{"compound": "tetragonal rubidium gold sulfide (RbAuS2)", "space_group": "No. 127", "method": "hybrid DFT (HSE06)", "elastic stiffness constant C44 [GPa]": 7.49, "ν_VRH": 0.286, "longitudinal acoustic velocity (polycrystalline average) [km s⁻¹]": 2.792, "polycrystalline transverse sound velocity [km s⁻¹]": 1.528, "θD from the mean sound velocity [K]": 168.2}
{"compound": "tetragonal calcium niobium platinum germanide (Ca2NbPt3Ge4)", "space_group": "No. 115", "system": "neutral Pt antisite on the Ge site (PtGe) (site 2 of 3), 30-atom supercell", "method": "optB88-vdW", "density of states within about 0.4 eV of the Fermi energy [states/eV per atom]": 0.520}
{"compound": "monoclinic calcium bismuth oxide (CaBiO3)", "space_group": "No. 14", "system": "(010) surface, t_film = 6.0 Å", "method": "hybrid DFT (HSE06)", "ionization potential (IP) [eV]": 6.25}
{"compound": "lanthanum scandium phosphide (LaScP2)", "system": "thin film exposing the (11-20) face, thickness: approx. 12 Å, indexing: ordered cell, substitution: Lu for outermost La", "method": "DFT (r2SCAN)", "work function φ [eV]": 4.14}
{"compound": "tetragonal manganese niobium oxide (MnNbO4)", "space_group": "No. 119", "system": "(100) surface, t_film = 5.8 Å", "method": "DFT-PBEsol", "average nearest-neighbour interatomic distance [Å]": 1.855, "slab thickness between the outermost nuclei [Å]": 5.865, "minimum nearest-neighbour distance [Å]": 1.718}
{"compound": "BaAlP2O8", "space_group": "P-3m1", "system": "Te substituting for P, 16.7% Te", "method": "DFT (r2SCAN)", "lattice parameter a [Å]": 4.979, "lattice parameter c [Å]": 7.476, "doped-site bond distance d_avg, averaged over the 4 nearest neighbours [Å]": 1.812, "relative change in mean atomic volume [%]": -1.039}
{"compound": "tetragonal intermetallic Be2Nb3", "space_group": "No. 127", "method": "DFT-PBEsol", "density of states within about 0.4 eV of the Fermi energy [states/eV per atom]": 0.896}
{"compound": "tetragonal intermetallic Ta2Ti5WMo4", "space_group": "No. 139", "method": "DFT (LDA)", "density of states within about 0.4 eV of the Fermi energy [states/eV per atom]": 1.400}